First-principles data

formula & symmetry & system & theory & remark & result \\
\hline
solution-phase exchange [SiF₂(OH)₃]⁻ + HF ⇄ [SiF₃(OH)₂]⁻ + H₂O (solvent: water) & - & - & PBE0-D3(BJ)/SMD//B3LYP-D4 with no outer waters & not checked against measurements, and ωB97M-V/SMD's mean absolute error on binding constants is 8.1 log units & log_10 K (25 °C) 7.8 \\
amorphous Si3N4 with 4.3 NH2 and 4.3 NH per nm² & - & etch step (*N)2SiF2 + HF(g) → (*N)SiF3 + *NH (HF breaking the Si-N back bond, with a neighbouring group of the surface as the proton's relay; once the site has reacted with 1 HF), at the Si that starts bonded to F at 1.59, F at 1.61, N at 1.73 and N at 1.75 Å, whose 1.73 Å bond breaks, 1.16 nm² cell & HSE06-D3(BJ)//r²SCAN+rVV10 & one patch of a glass that a learned potential made; one site of one small amorphous model; the surface is metastable, as it has a lower form & calculated electronic band gap of the thin slab prior to the step, with surface states included 4.71 eV; highest occupied orbital energy of the initial slab on the absolute vacuum scale -5.53 eV; lowest unoccupied orbital energy of the initial slab on the absolute vacuum scale -0.82 eV \\
Al(C₂H₅)₃Cl(a) → Al(C₂H₅)₃(a) + Cl(a) on the Al-terminated (110) face of Al₃Ta & - & - & RPBE//rev-vdW-DF2 & the barrier may be too low, as DFT didn't follow the whole path & intrinsic activation energy of the surface step, from the adsorbed reactant 0.41 eV \\
V_O in a-In-Zn-O (In:Zn = 2:1) & - & Fermi level at the conduction band minimum, against ½O2 & r2SCAN meta-GGA & a learned potential made the glass; not checked against measurements & sample-to-sample standard deviation of the sum of the lowest formation energy and the long-range migration barrier, charge state +2 0.14 eV \\
CH₃CH(CH₃)NH(ads) → CH₃CH(CH₃)N(ads) + H(ads) on Al-terminated θ-phase CuAl₂(001) & - & - & r²SCAN+rVV10//rev-vdW-DF2 & the same calculation in rev-vdW-DF2 missed its lab check & intrinsic activation energy of the surface step, from the adsorbed reactant 1.39 eV \\
reaction Al(N(CH3)2)2(Cp)* → Al(N(CH3)2)2* + (Cp)* on Al-terminated Al3Ti(110) & - & - & rev-vdW-DF2 & the barrier may be too low, as DFT didn't follow the whole path & Al–C distance in the transition state, breaking bond 2.60 angstrom; absolute value of the transition-state imaginary frequency, frozen slab 70 1/cm; total net Bader charge of the adsorbed species in the TS geometry -1.29 e; E_ZPE(TS) − E_ZPE(IS) -0.05 eV \\
methylated amorphous SiO2 (a model of SiOCH), with 2.8 Si-CH3 and 1.4 OH per nm² & - & reaction Ru(tmm)(CO)3 → Ru(tmm)(CO)2* + CO (Ru(tmm)(CO)3 = tricarbonyl(trimethylenemethane)ruthenium) at a full inhibitor layer of methanesulfonic acid (bound by MeSO3H + OH* → CH3SO3* + H2O; 0.7 per nm²), 1.45 nm² cell, gas at 10 Pa & transition-state theory on HSE06-D3(BJ)//r²SCAN+rVV10 & not checked against measurements; one patch of a glass that a learned potential made; the slab may have a lower form; with estimated vibrations & log10 of the site-normalised net rate (s⁻¹) at 150 °C, parallel reactions not considered -16.3; log10 of the site-normalised net rate (s⁻¹) at 250 °C, parallel reactions not considered -13.3; log10 of the site-normalised net rate (s⁻¹) at 350 °C, parallel reactions not considered -11.3 \\
a free-standing (001) film of 4 cation layers cut from polar orthorhombic (Pca21) HfO2 & - & polar axis c, with 2 × (O replaced by 2 F) on each face per 26 Å² cell, faces named by its polarization as cut & PBEsol on r²SCAN+rVV10 geometries & not checked against measurements; the film left that phase as it relaxed, and what it became depends on the search & area-normalized excess energy ΔE/2A (average of both faces, relative to the crystal and free HF and H₂O at 0 K) -1.366 J m-2; total energy referenced to the monoclinic (P21/c) bulk crystal and isolated HF and H₂O at T = 0 K -498.4 meV per cation; ΔE_vac (P+ surface minus P− surface) 0.00 eV \\
TaNF₄* decomposition to TaF₄* + N* on the N termination of ε-TaN(101̄1) & - & - & harmonic transition-state theory on r²SCAN+rVV10//rev-vdW-DF2 & the same calculation in rev-vdW-DF2 missed its lab check on barriers; the saddle has no imaginary mode on a rigid slab; the barrier may be too low, as DFT didn't follow the whole path & base-10 logarithm of the forward reaction rate constant in s⁻¹ at 200 °C -3.0; base-10 logarithm of the forward reaction rate constant in s⁻¹ at 300 °C -0.2; base-10 logarithm of the forward reaction rate constant in s⁻¹ at 400 °C 1.7; log10 of the reverse rate constant in s⁻¹ at 300 °C, per site at unit coverages 3.7 \\
CH₃NCH* + O* -> CH₃NC* + OH* on Mo (111) & - & - & harmonic transition-state theory on optB88-vdW//rev-vdW-DF2 & the same calculation in rev-vdW-DF2 missed its lab check on barriers & log10 of the forward rate constant in site⁻¹ s⁻¹ at 200 °C and unit coverages 5.1; log10 of the forward rate constant in site⁻¹ s⁻¹ at 300 °C and unit coverages 6.4; log10 of the forward rate constant in site⁻¹ s⁻¹ at 400 °C and unit coverages 7.3; log10 of the reverse rate constant in s⁻¹ at 300 °C, per site at unit coverages 8.2 \\
8-formula-unit anatase TiO₂ cell containing 1 Ga_Ti and 1 Cl_O & - & lowest arrangement found, stress-free, space group P1 & DD-PBE0 on r²SCAN+rVV10 geometries & not checked against measurements & calculated bandgap energy 4.12 eV \\
C1 Ta1 & No. 225 & vacancy-mediated Mo diffusion, on Ta's site, paired with a vacancy of Ta & RPBE on r²SCAN geometries & not checked against measurements & vacancy–solute binding energy, positive for attraction 0.12 eV \\